DFT results

orthorhombic PtSi [Pnma], +6.75% shear strain between [010] and [100] by r2SCAN meta-GGA => mean distance to the nearest neighbour 2.413 Å, shortest distance from Si to its first shell of neighbours 2.413 Å, longest distance from Si to its first shell of neighbours 2.888 Å
CaAu3Si [No. 107] by mBEEF => volume 19.9 Å³ per atom
RuPtNiAl3 [No. 99] by DFT (PBEsol) => elastic constant C33 352.3 GPa, elastic constant C44 106.3 GPa, Drude plasma energy (mean over directions) 5.220 eV, Drude plasma energy (in the basal plane) 5.896 eV, Drude plasma energy (along c) 3.495 eV, resistivity times mean free path, ρλ (mean over directions) 13.00 10⁻¹⁶ Ω m²
CuAlSe2 [No. 84] by DFT (PBEsol) => lowest optical phonon at the zone centre (negative if imaginary) 35.44 cm⁻¹